First-principles data

* L10 PdAu in P4/mmm: PBEsol mixing enthalpy (reference states: Pd and Au, both in space group Fm-3m) -79.94 meV/atom